At the r2SCAN+rVV10 on rescaled r2SCAN geometries level, P trapped at a vacancy in Ti [P63/mmc] (remark: not checked against measurements) shows a log₁₀(N_vac/N_host) for a trapped P fraction of 0.5 at T = 100 °C of -43.4, a log₁₀(N_vac/N_host) for a trapped P fraction of 0.5 at T = 400 °C of -24.4 and a log₁₀(N_vac/N_host) for a trapped P fraction of 0.5 at T = 800 °C of -15.6.

According to r2SCAN+rVV10 on rescaled r2SCAN geometries, the V_O–P complex in RuO2 [P42/mnm, No. 136] (remark: not checked against measurements; run without spin, though r2SCAN would give the crystal moments) has a log₁₀(N_vac/N_host) for a trapped P fraction of 0.5 at T = 100 °C of -29.6, a log₁₀(N_vac/N_host) for a trapped P fraction of 0.5 at T = 400 °C of -16.5 and a log₁₀(N_vac/N_host) for a trapped P fraction of 0.5 at T = 800 °C of -10.5.

According to r2SCAN+rVV10 on rescaled r2SCAN geometries, the V_N–P complex in Ti2N [P42/mnm, No. 136] (remark: not checked against measurements; the lowest interstitial has a host atom off its site, which may take a high barrier to reach; in the undisturbed crystal it would dissolve less, bind to vacancies more strongly and perhaps move faster) has a log₁₀(N_vac/N_host) for a trapped P fraction of 0.5 at T = 100 °C of -25.8, a log₁₀(N_vac/N_host) for a trapped P fraction of 0.5 at T = 400 °C of -14.1 and a log₁₀(N_vac/N_host) for a trapped P fraction of 0.5 at T = 800 °C of -8.7.